ωB97M-V//r²SCAN+rVV10 gives the etch reaction InF3(s) + 3 iPrOH(g) → In(OiPr)3(g) + 3 HF(g) of solid InF3 (R-3c) (remark: only r2SCAN+rVV10 has a lab check's verdict) an overall reaction energy per atom removed of 4.31 eV.
HSE06-D3(BJ)//r²SCAN+rVV10 predicts that the reaction Cu* + Cl* + 2 NH3(g) → Cu vacancy + CuCl(NH3)2(g) at a top Cu atom (originally bonded to 3 Cl) on (110)-oriented CuCl surface (1.60 nm² surface cell) (remark: not checked against measurements; the whole slab distorted, so it may not be the real surface) has an overall reaction energy per atom removed of 0.86 eV.